Simulation summary

[r2SCAN] Li5OsO6 (space group C2/m, monoclinic): mean atoms-in-molecules (AIM) charge on Li = 0.90 e, mean atoms-in-molecules (AIM) charge on Os = 2.74 e, mean atoms-in-molecules (AIM) charge on O = -1.21 e
[r2SCAN] Mg2TiPd3 (space group Cmmm, orthorhombic): mean atoms-in-molecules (AIM) charge on Mg = 1.58 e, mean atoms-in-molecules (AIM) charge on Ti = 1.52 e, mean atoms-in-molecules (AIM) charge on Pd = -1.56 e